First-principles data

orthorhombic In<sub>5</sub>GaAs<sub>6</sub> [Amm2], neutral indium-site vacancy (V<sub>In</sub>) (next to 6 As and 2 In), cell size N<sub>atoms</sub> = 24 | revPBE | density of states N(E) averaged over approximately E<sub>F</sub> ± 0.4 eV 0.318 states/eV per atom
orthorhombic NiGe [Pnma], (010) surface, 5.1 Å film | LDA | density of states N(E) averaged over approximately E<sub>F</sub> ± 0.2 eV 0.461 states/eV per atom